ωB97M-V without VV10//ωB97X-D3(BJ) gives gaseous WO2(OH) (name: hydroxodioxotungsten) (remark: not checked against measurements) a static isotropic electronic polarizability α_iso of 7.19 Å^3.

r²SCAN gives Rh on Hf's site in monoclinic HfO2 (P21/c) (in its lowest form at each charge) (remark: not checked against measurements) a V_rel (q = 0) of -0.7 Å^3.

PBEsol predicts that layered hexagonal phase of Al0.67Sc0.33N with a gallium cation fraction of 8.33%, constrained to stay flat (epitaxially strained to the (0001) plane of the wurtzite phase at +2% biaxial strain, single Al28Sc16Ga4N48 SQS) (remark: not checked against measurements) has an a of 3.337 Å and a lattice constant c of 4.415 Å.

r²SCAN predicts that Ir (Fm-3m, No. 225) (uniaxial strain ε_zz, z ⊥ (111), ε_xx = ε_yy = ε_xy = 0) (remark: past the first instability in r2SCAN) has a tensile Cauchy stress σ at a strain of 9% of 44.0 GPa, a tensile Cauchy stress σ at a strain of 12% of 50.3 GPa, a tensile Cauchy stress σ at a strain of 15% of 53.2 GPa, a tensile Cauchy stress σ at a strain of 18% of 53.7 GPa, a tensile Cauchy stress σ at a strain of 21% of 52.9 GPa and a tensile Cauchy stress σ at a strain of 24% of 51.1 GPa.